At the rev-vdW-DF2 level, substitutional Co at a site 2.4 Å below the Al(111) surface (remark: a lower magnetic state may have been missed) shows a Δz of Co from the topmost clean-surface atoms (positive outward) of -2.54 Å, a Co displacement from the ideal lattice site of 0.15 Å, a shortest Co–Al distance of 2.63 Å, a Co Bader charge of -1.12 e and a largest atomic displacement in the host lattice of 0.14 Å.